Computed values

Compound	Symmetry	Case	Method	Remark	Result
Si–O bond cleavage by aqueous OH⁻ at Si(OH)2-O in the Si(OH)2O(SiH2O) ring (a cluster model of strained SiO2)	-	3 further explicit waters, etchant at 1 mol/L, associative path	DLPNO-CCSD(T)/CBS//B3LYP-D4 plus ωB97M-V/SMD solvation	this method missed its lab check	effective activation Gibbs energy at 25 °C (maximum rise above the lowest preceding minimum, reactants included) 47.1 kJ/mol; common logarithm of the transition-state theory (TST) rate per bond per second in 1 molar etchant at 25 °C 4.6
free-standing (001) slab of tetragonal (P42/nmc) HfO2 with 6 cation layers	-	indexed on a 3.6 × 3.6 × 5.2 Å cell, with 1 × (O added as a peroxide) on each face per 25 Å² cell	r2SCAN+rVV10	not checked against measurements; it may have no barrier to the lower form; only metastable	mean M–(μ_2-O) bond distance on the face with the lower vacuum energy level 2.01 Å; average Bader charge of 2-fold cation-coordinated oxygen at the lower-vacuum-level surface -1.23 e; mean M–(μ_4-O) bond distance on the face with the lower vacuum energy level 2.22 Å; average Bader charge of 4-fold cation-coordinated oxygen at the lower-vacuum-level surface -1.32 e; mean bond length of peroxide O bound to 2 cations (at the face with the lower vacuum level) 2.19 Å; mean Bader charge of peroxide O bound to 2 cations (at the face with the lower vacuum level) -0.69 e
zirconium on the niobium sublattice at the 180-degree (11-20) domain wall in R3c-phase LiNbO3	-	the Y wall, charge -1, defect at (0.5, 0.5, 0.5) of the non-polar parent's rhombohedral cell, one defect per 82 Å² of wall	LDA on r2SCAN+rVV10 geometries	not checked against measurements	DW migration barrier, defect-free, same wall area 0.141 eV
amorphous InGaZnO4 of low density (5.24 g/cm³)	-	O atom (bonded to 3 In and 1 Zn at 2.04 to 2.16 Å), defect-free, quenched sample 4	LAK on r2SCAN geometries	such values missed their lab check; a learned potential made the glass	¹⁷O quadrupolar coupling constant C_Q -0.71 MHz
gaseous (benzene)(1,3-cyclohexadiene)ruthenium (Ru(C6H6)(chd))	-	C atom (bonded to H, 2 C and Ru; C-C 1.42 to 1.43 Å, C-Ru 2.13 Å; one of 2 alike), isolated molecule	r2SCAN on r2SCAN+rVV10 geometries	-	ground-state partial charge on C from Bader analysis -0.19 e; q_Bader(C) with the core hole (hole charge included) -1.23 e
4H-silicon carbide	P63mc, No. 186	aluminum at the carbon position (Al_C), 4H polytype, hexagonal (h) C site, charge -1	HSE	from a small supercell, whose images affect the defect strongly	smallest eigenvalue of the on-site force-constant matrix of Al 24.4 eV/Å²; on-site force constant of Al along the intermediate principal axis 25.1 eV/Å²; on-site IFC of Al (stiffest axis) 25.1 eV/Å²
Ir	Fm-3m	Rh on Ir's site	RPBE + defect scattering theory	spin-orbit coupling would change it	Δρ0/c in the dilute limit 0.176 μΩ cm per at.%
hydroxylated m-ZrO2(-111) surface (4.5 bridging OH/nm²)	-	reaction O-H* + HfCp2Cl2 → O-Hf(C5H5)Cl2* + CpH (HfCp2Cl2 = dichlorobis(cyclopentadienyl)hafnium), 1.33 nm² cell, gas at 10 Pa	transition-state theory on ωB97M-V//r2SCAN+rVV10	r2SCAN+rVV10 missed its lab check on sticking probabilities; a higher saddle may lie on the way; a lower path may exist; other bonds change too; with estimated vibrations	log10 of the back-reaction rate constant in s⁻¹ at 250 °C 7.4; log10 of the reactive sticking coefficient at 250 °C -3.4
gas-phase reaction SiCl2(NCMe) → SiCl2 + MeCN	-	NCMe: acetonitrile	CCSD(T)//PBE0-D3(BJ)	not checked against measurements	BDE at 298 K 34.2 kJ/mol
diamond cubic silicon	-	yttrium at an interstitial site (Y_i), charge +1, spin 1, about C3v symmetry	PBEsol on HSE06 geometries	the ground state is unsure	summed spin population Σρ(Si) 1.77 electrons; summed spin population Σρ(Y) 0.23 electrons
CH3C(CH)(O)O/Ru(10-11) adsorption system	-	-	RPBE//rev-vdW-DF2	the same calculation in rev-vdW-DF2 missed its lab check	E_f [CH4(g)/H2O(g)/H2(g) reference] 4.07 eV
Hf0.5Zr0.5O2:Pb (Pca2₁, 3.12% cation-site substitution, 1.56% of O sites vacant for charge balance)	-	stress-free, one quasi-random Zr16Hf15PbO63 cell, uniform polarization reversal with oxygen crossing the cation planes, through Pbcm	r²SCAN	the same calculation in r2SCAN+rVV10 missed its lab check; real films switch at far lower fields	intrinsic coercive field from the maximum slope of the switching path, forward 15.8 MV/cm; theoretical intrinsic coercivity from the steepest slope of the polarization-reversal path, backward 15.7 MV/cm